[r2SCAN+rVV10] CuBaSbTe3 (P21/m): electron effective mass along b = 0.13 m_e, electron effective mass m* parallel to the reciprocal axis a* = 0.36 m_e, effective electron mass in the c direction = 1.7 m_e
[DFT-HSE06] CsEr5S8 (C2/m) (remark: 4f levels left out): theoretical energy gap = 3.01 eV
[DFT-r2SCAN] Li6NI3 (I4/m): energy offset between the first and second valence bands = 0.00 eV
[r2SCAN+U+rVV10] CrXeF6 (P21/c): theoretical minimum direct energy gap = 1.59 eV, theoretical E_g (with SOC) = 1.57 eV